Crystal	Space group	Case	Theory	Remark	Result
ScAl	Pm-3m	Ru on Al's site	DFT (r2SCAN)	not checked against measurements	solution energy (against bulk Ru and bulk Al) -0.77 eV
interstitial Na in amorphous HfAl2O5	-	in charge state +1, EF = (E_VBM + E_CBM)/2, averaged over the most favourable site per cell	DD-PBE0 on r2SCAN geometries	not checked against measurements; a learned potential made the glass; the glass settled further in some cells	solution energy (against a free Na atom) -2.89 eV
cubic TiN	Fm-3m	substitutional Rh on the N site	optB86b-vdW on r2SCAN geometries	not checked against measurements	solution energy (against bulk Rh and N2) 6.87 eV
extra Rh atom in amorphous SiO2 with one OH group per six Si	-	in charge state +3, EF = (E_VBM + E_CBM)/2, averaged over the most favourable site per cell	HSE06 on r2SCAN geometries	not checked against measurements; the glass is a bond-switching model	solution energy (against a free Rh atom) 4.08 eV
orthorhombic ZrSi2	Cmcm	B at a vacancy trap on the Zr sublattice, B next to 3 Si and 1 Zr, displaced Si neighbours, energy includes creating the vacancy, B referred to rhombohedral α-B, removed Zr to pure Zr	RPBE on rescaled r2SCAN geometries	not checked against measurements	solution energy (without zero-point energy) 4.26 eV
cubic NiSi2	Fm-3m	F at a vacancy trap on the Ni sublattice, F coordinated by 2 Si, one Si_Ni antisite, vacancy formation included, F from HF releasing H2, removed Ni referenced to elemental Ni	PBEsol on rescaled r2SCAN geometries	not checked against measurements	solution energy (without zero-point energy) 4.27 eV; solution energy (with zero-point energy from r2SCAN) 4.22 eV
hexagonal VN	P-6m2	substitutional Ir on the N site, chemical-potential range limited by precipitation of the pure elements or by vacancies forming spontaneously, without other compounds as competing phases	PBEsol on r2SCAN geometries	not checked against measurements; may not be converged with the cell's size	solution energy (V-rich, Ir from bulk Ir) 7.57 eV; solution energy (N-rich, Ir from bulk Ir) 10.32 eV
Ti_i in Si-rich a-SiN:H with 13 at.% H	-	in charge state +1, EF = (E_VBM + E_CBM)/2, averaged over the most favourable site per cell	DFT (r2SCAN)	not checked against measurements; the glass is a bond-switching model	solution energy (against bulk Ti) 0.64 eV; solution energy (against a free Ti atom) -4.01 eV
interstitial Ca in amorphous Ta3N5	-	in charge state +2, EF = (E_VBM + E_CBM)/2, averaged over the most favourable site per cell	PBEsol on r2SCAN geometries	not checked against measurements; a learned potential made the glass	solution energy (against bulk Ca) -5.04 eV; solution energy (against a free Ca atom) -7.14 eV
hexagonal Ta2AlC	P6_3/mmc	vanadium at an interstitial site	DFT (r2SCAN)	not checked against measurements	solution energy (against bulk V) 2.42 eV
cubic Ni3Si	Pm-3m	Br at an interstitial site, most stable site, Br takes a site of Si and pushes that atom out, Br next to 10 Ni, one Si atom moved from its own site to a site of Ni, host Ni displaced off the lattice sites, Br taken from Br2 gas	RPBE on rescaled r2SCAN geometries	not checked against measurements; the small cell strains the interstitial, raising its energy	solution energy (without zero-point energy) 7.20 eV; solution energy (with zero-point energy from r2SCAN) 7.23 eV
NbB2	P6/mmm	Ir on Nb's site	PBEsol on r2SCAN geometries	not checked against measurements	solution energy (against bulk Ir and bulk Nb) 3.66 eV
orthorhombic TiSi2	Fddd	Ar at a vacancy trap on the Si sublattice, Ar coordinated by 5 Ti and 9 Si, vacancy formation energy included, Ar referenced to Ar gas and removed Si to elemental Si	RPBE on rescaled r2SCAN geometries	not checked against measurements	solution energy (without zero-point energy) 6.67 eV; solution energy (with zero-point energy from r2SCAN) 6.71 eV
cubic TiC	Fm-3m	S at an interstitial site, ground-state site, S source: H2S, by-product: H2	RPBE on rescaled r2SCAN geometries	not checked against measurements; the lowest interstitial has a host atom off its site, which may take a high barrier to reach; in the undisturbed crystal it would dissolve less, bind to vacancies much more strongly and perhaps move faster	solution energy (without zero-point energy) 3.33 eV; solution energy (with zero-point energy from r2SCAN) 3.27 eV
cubic Nb	Im-3m	Rh at an interstitial site	PBEsol on r2SCAN geometries	not checked against measurements	solution energy (against bulk Rh) 2.32 eV
orthorhombic MoN	Pnma	S at an interstitial site, ground-state site, S source: H2S, by-product: H2	PBEsol on rescaled r2SCAN geometries	not checked against measurements; the defect's cell may have distorted, which slightly raises its energy; the small cell strains the interstitial, raising its energy	solution energy (without zero-point energy) 4.35 eV; solution energy (with zero-point energy from r2SCAN) 4.30 eV
ZrB2	P6/mmm	Fe on B's site, rich limits set by the pure elements or spontaneous vacancies, ignoring other compounds	DFT (r2SCAN)	not checked against measurements; may not be converged with the cell's size	solution energy (Zr-rich, Fe from bulk Fe) 2.69 eV; solution energy (B-rich, Fe from bulk Fe) 4.28 eV
interstitial Re in amorphous W36Si14N50	-	relaxation started from the biggest holes in the network, averaged over sites	DFT (r2SCAN)	not checked against measurements; a learned potential made the glass; the glass settled further at some sites	solution energy (against bulk Re) 1.29 eV
cubic PtAl2	Fm-3m	P at a vacancy trap on the Pt sublattice, P coordination: 8 Al, incl. E_f(V_Pt) vs. elemental Pt, P source: PH3, H2 released	RPBE on rescaled r2SCAN geometries	not checked against measurements	solution energy (without zero-point energy) 1.38 eV; solution energy (with zero-point energy from r2SCAN) 1.19 eV
trigonal Ni2Al3	P-3m1	substitutional Mn on the Ni site, chemical-potential range limited by precipitation of the pure elements or by vacancies forming spontaneously, without other compounds as competing phases	RPBE on r2SCAN geometries	not checked against measurements	solution energy (Ni-rich, Mn from bulk Mn) 1.65 eV; solution energy (Al-rich, Mn from bulk Mn) 0.16 eV
cubic Mo3Al	Pm-3n	substitutional W on the Al site, chemical-potential range limited by precipitation of the pure elements or by vacancies forming spontaneously, without other compounds as competing phases	PBEsol on r2SCAN geometries	not checked against measurements	solution energy (Mo-rich, W from bulk W) 0.79 eV; solution energy (Al-rich, W from bulk W) 1.74 eV
interstitial Rh in amorphous GeO2	-	in charge state +2, EF = (E_VBM + E_CBM)/2, averaged over the most favourable site per cell	r2SCAN+rVV10 on r2SCAN geometries	not checked against measurements; a learned potential made the glass	solution energy (against bulk Rh) 2.29 eV; solution energy (against a free Rh atom) -3.50 eV
cubic Mo3Si	Pm-3n	B at a vacancy trap on the Mo sublattice, B coordination: 2 Si + 6 Mo, vacancy E_f included, reference states: α-B (rhombohedral) and pure Mo	DFT (r2SCAN)	not checked against measurements	solution energy (without zero-point energy) 2.36 eV
tetragonal MoSi2	I4/mmm	substitutional Pd on the Si site, chemical-potential range limited by precipitation of the pure elements or by vacancies forming spontaneously, without other compounds as competing phases	PBEsol on r2SCAN geometries	not checked against measurements; may not be converged with the cell's size	solution energy (Mo-rich, Pd from bulk Pd) 1.28 eV; solution energy (Si-rich, Pd from bulk Pd) 2.19 eV
cubic ZrC	Fm-3m	substitutional Zn on the Zr site	RPBE on r2SCAN geometries	not checked against measurements	solution energy (against bulk Zn and bulk Zr) 6.23 eV
hexagonal MoC	P-6m2	substitutional Pd on the C site, chemical-potential range limited by precipitation of the pure elements or by vacancies forming spontaneously, without other compounds as competing phases	DFT (r2SCAN)	not checked against measurements	solution energy (Mo-rich, Pd from bulk Pd) 6.47 eV; solution energy (C-rich, Pd from bulk Pd) 6.90 eV
tetragonal WSi2	I4/mmm	substitutional Zr on the W site, chemical-potential range limited by precipitation of the pure elements or by vacancies forming spontaneously, without other compounds as competing phases	RPBE on r2SCAN geometries	not checked against measurements; may not be converged with the cell's size	solution energy (W-rich, Zr from bulk Zr) 0.30 eV; solution energy (Si-rich, Zr from bulk Zr) -0.61 eV
orthorhombic Ni2Si	Pnma	substitutional Fe on the Ni site, most stable of the symmetry-inequivalent sites, chemical-potential limits from the pure elements or the onset of spontaneous vacancies, other compounds neglected	optB86b-vdW on r2SCAN geometries	not checked against measurements	solution energy (Ni-rich, Fe from bulk Fe) 0.42 eV; solution energy (Si-rich, Fe from bulk Fe) -0.39 eV
interstitial V in amorphous Ti47N33O20	-	relaxation started from the biggest holes in the network, averaged over sites	RPBE on r2SCAN geometries	not checked against measurements; a learned potential made the glass; an estimate, as the glass settled further at some sites	solution energy (against bulk V) 0.58 eV
an extra Ru atom in amorphous MgAl2O4	-	charge 0, mean over cells' lowest sites	r2SCAN+rVV10 on r2SCAN geometries	not checked against measurements; a learned potential made the glass	solution energy (against bulk Ru) 4.31 eV; solution energy (against a free Ru atom) -2.36 eV
trigonal Nb2N	P-31m	substitutional Ge on the N site, most stable of the symmetry-inequivalent sites, chemical-potential limits from the pure elements or the onset of spontaneous vacancies, other compounds neglected	optB86b-vdW on r2SCAN geometries	not checked against measurements	solution energy (Nb-rich, Ge from bulk Ge) 2.45 eV; solution energy (N-rich, Ge from bulk Ge) 5.60 eV
tetragonal IrO2	P4_2/mnm	substitutional Re on the Ir site, chemical-potential range limited by precipitation of the pure elements or by vacancies forming spontaneously, without other compounds as competing phases	PBEsol on r2SCAN geometries	not checked against measurements	solution energy (Ir-rich, Re from bulk Re) -1.62 eV; solution energy (O-rich, Re from bulk Re) -4.28 eV